Crystal & Symmetry & System & Method & Atomic volume [Å³/atom] \\
\hline
Au3 Ni1 Pt3 Sn1 & Amm2 & - & DFT (PBEsol) & 16 \\
KLiZnTe2 & I-4m2 & - & DFT (PBEsol) & 28 \\
Cd1 Ga4 P4 S1 & R3m & +1.5% biaxial strain in the (10-10) plane & r2SCAN meta-GGA & 22 \\
Mg1 O3 Zr1 & P4mm & - & DFT (PBEsol) & 14 \\